## MgBi2HfO6 (space group R3, rhombohedral)
GGA-PBEsol results
elastic modulus C33: 137.1 GPa
elastic modulus C44: 45.69 GPa
Hill-averaged Poisson ratio: 0.304
aggregate compressional wave velocity VP: 4.275 km s⁻¹
speed of sound (shear waves, polycrystal): 2.266 km s⁻¹
Debye temperature from elastic constants: 317.8 K

## Cs2AuBr (space group R3m, rhombohedral)
GGA-PBEsol results
elastic modulus C33: 19.98 GPa
elastic modulus C44: 7.97 GPa
Hill-averaged Poisson ratio: 0.319
aggregate compressional wave velocity VP: 1.871 km s⁻¹
speed of sound (shear waves, polycrystal): 0.965 km s⁻¹
Debye temperature from elastic constants: 89.93 K